Simulation summary

compound, symmetry, case, theory, surface energy σ [J m⁻²]
Ru2PtNi, R3m, "(11-20) surface, 6.7 Å film", r²SCAN, 2.56
AuCu3-type YSn3(111) slab, -, 8.0 Å slab, CHGNet 0.3.0 (machine-learned potential), 0.35